Computed values

(010)-oriented FrAsH surface in C2/m, 11.5 Å film; HSEsol (remark: doubtful: it includes the strain energy of another functional's geometry); surface energy 0.33 J/m2
MgRuAs in Pnma, neutral Mg-on-Ru antisite, 24-atom cell, from the pure elements; r²SCAN; formation energy 0.83 eV
Mn3Sn in P63/mmc; PBEsol; lattice constant a 5.368 Å; lattice constant c 4.248 Å; density 8.883 g/cm³; mean distance to the nearest neighbour 2.495 Å; mean distance from Mn to its 12 nearest neighbours 2.644 Å
Sc3C2 in P-3m1, S substituting for C, 1 in 14; AM05; density of states within about 0.4 eV of the Fermi level 0.487 states/eV per atom